Computed values

the reaction MoO2Cl2(g) + 2/9 (CH3)3CNH2(g) → Mo(s) + 8/9 CO2(g) + 1/9 N2(g) + 2 HCl(g) + 2/9 H2O(g) was studied in RPBE//rev-vdW-DF2 (remark: this method missed its lab check, putting depositions too far uphill), where its ΔE<sub>el</sub> for the reaction equals 1.98 eV, its reaction free energy at 200 °C with each gas at 1 bar equals 0.58 eV, its reaction free energy at 300 °C with each gas at 1 bar equals 0.33 eV and its reaction free energy at 400 °C with each gas at 1 bar equals 0.08 eV.
Within rev-vdW-DF2, the reaction Ta(CH3)3Cl2(g) + Si2Cl6(g) + 11/2 H2(g) → TaSi2(s) + 3 CH4(g) + 8 HCl(g) (remark: this method missed its lab check, putting depositions too far uphill) is found to have a ΔE<sub>el</sub> for the reaction of 2.07 eV, a reaction free energy at 200 °C with each gas at 1 bar of 0.13 eV, a reaction free energy at 300 °C with each gas at 1 bar of -0.32 eV and a reaction free energy at 400 °C with each gas at 1 bar of -0.76 eV.
Within r2SCAN+rVV10//rev-vdW-DF2, the reaction 1/2 [RuCl2(CO)3]2(g) + 1/3 B2H6(g) → Ru(s) + 2/3 BCl3(g) + 3 CO(g) + H2(g) (remark: this method missed its lab check, putting depositions too far uphill) is found to have a ΔE<sub>el</sub> for the reaction of 2.59 eV, a reaction free energy at 200 °C with each gas at 1 bar of -0.31 eV, a reaction free energy at 300 °C with each gas at 1 bar of -0.84 eV and a reaction free energy at 400 °C with each gas at 1 bar of -1.37 eV.
Within rev-vdW-DF2, the reaction 5 CoSi(s) + Co(tmeda)Cl2(g) → 3 Co2Si(s) + 1/2 Si3N4(s) + 2 C(s) + 1/2 SiCl4(g) + 4 CH4(g) (tmeda: tetramethylethylenediamine) (remark: this method missed its lab check, putting depositions too far uphill) is found to have a ΔE<sub>el</sub> for the reaction of -5.23 eV, a reaction free energy at 200 °C with each gas at 1 bar of -7.78 eV, a reaction free energy at 300 °C with each gas at 1 bar of -8.22 eV and a reaction free energy at 400 °C with each gas at 1 bar of -8.65 eV.
the reaction Co(CH2CHCH2)(CO)3(g) + 2 SiHCl3(g) + 1/2 H2(g) → CoSi(s) + SiCl4(g) + 3/2 C2H4(g) + 3 CO(g) + 2 HCl(g) was studied in optB88-vdW//rev-vdW-DF2 (remark: this method missed its lab check, putting depositions too far uphill), where its ΔE<sub>el</sub> for the reaction equals 3.22 eV, its reaction free energy at 200 °C with each gas at 1 bar equals 0.43 eV, its reaction free energy at 300 °C with each gas at 1 bar equals -0.11 eV and its reaction free energy at 400 °C with each gas at 1 bar equals -0.64 eV.
the reaction Ni(EtCp)2(g) + 2 SiH4(g) → NiSi2(s) + 2 cyclo[C(CCH2)CHCHCHCH](g) + 7 H2(g) was studied in optB88-vdW//rev-vdW-DF2 (remark: this method missed its lab check, putting depositions too far uphill), where its ΔE<sub>el</sub> for the reaction equals 4.00 eV, its reaction free energy at 200 °C with each gas at 1 bar equals -0.46 eV, its reaction free energy at 300 °C with each gas at 1 bar equals -1.21 eV and its reaction free energy at 400 °C with each gas at 1 bar equals -1.97 eV.
Within optB88-vdW//rev-vdW-DF2, the reaction Nb(N(CH3)2)5(g) + 2/3 Si3H8(g) → NbSi2(s) + 5 CH3NCH2(g) + 31/6 H2(g) (remark: this method missed its lab check, putting depositions too far uphill) is found to have a ΔE<sub>el</sub> for the reaction of 4.98 eV, a reaction free energy at 200 °C with each gas at 1 bar of -1.57 eV, a reaction free energy at 300 °C with each gas at 1 bar of -2.74 eV and a reaction free energy at 400 °C with each gas at 1 bar of -3.90 eV.
the reaction 5/8 Mo3Si(s) + SiH2Cl2(g) → 3/8 Mo5Si3(s) + 1/2 SiCl4(g) + H2(g) was studied in r2SCAN+rVV10//rev-vdW-DF2 (remark: not checked against measurements), where its ΔE<sub>el</sub> for the reaction equals -0.47 eV, its reaction free energy at 200 °C with each gas at 1 bar equals -0.66 eV, its reaction free energy at 300 °C with each gas at 1 bar equals -0.69 eV and its reaction free energy at 400 °C with each gas at 1 bar equals -0.73 eV.